Simulation summary

formula & symmetry & system & theory & remark & result \\
\hline
copper dialuminide (CuAl2) & I4/mcm & freestanding 4.8-nm-thick (110)-oriented thin film, 45-layer slab, Al-terminated on both sides, outermost Al–Al interlayer spacing 1.35 Å before relaxation, transport along [001] at 300 K, projected onto atomic spheres & r²SCAN & - & fraction of the ballistic conductance carried by layer 19 from the top (Cu) 5.0 %; fraction of the ballistic conductance carried by layer 20 from the top (Al) 1.0 %; fraction of the ballistic conductance carried by layer 21 from the top (Al) 2.0 %; fraction of the ballistic conductance carried by layer 22 from the top (Al) 1.0 %; fraction of the ballistic conductance carried by layer 23 from the top (Cu) 5.0 %; fraction of the ballistic conductance carried by layer 24 from the top (Al) 1.0 % \\
Ta & Im-3m & free-standing 1.54 nm diameter [110] nanowire, 48 atoms per repeat, 300 K, current along the wire, by projection on atomic spheres & r²SCAN & magnetic here, unlike the bulk, perhaps spuriously; functionals differ widely on its moments & ballistic conductance projected onto the under-coordinated atoms, normalised to the total 60.0 % \\
purple plague (AuAl2) & Fm-3m & free-standing [100] NW (diameter 0.96 nm), longitudinal transport at 300 K, one 24-atom Al16Au8 unit per period, from projections onto atom-centered spheres & r²SCAN & - & ballistic conductance projected onto the under-coordinated atoms, normalised to the total 68.0 % \\
hafnium nitride (HfN) & Fm-3m & freestanding 1.35-nm-thick (100)-oriented thin film, decomposed using atomic-sphere projections, conduction along [011] at 300 K, film of 6 atomic planes & r²SCAN & - & G_layer/G_total (ballistic, layer 1 from the top, Hf/N) 14.7 %; G_layer/G_total (ballistic, layer 2 from the top, Hf/N) 20.0 %; G_layer/G_total (ballistic, layer 3 from the top, Hf/N) 15.3 % \\